With GGA-PBEsol, we obtain for trigonal TiWC (P3m1) (remark: doubtful) an e-ph resistivity at 300 K (I ∥ ab) of 75.55 μΩ·cm, a 300 K lattice-scattering resistivity along c of 53.93 μΩ·cm, an electron-phonon coupling strength λ of 0.189 and an electronic mean free path ℓ at 300 K of 6.649 nm.

Calculations on tetragonal Ge2SiC (P-4m2) ((001) in-plane biaxial strain of +3%, no out-of-plane cell relaxation) with r2SCAN+rVV10 yield a computed band gap of 0.00 eV.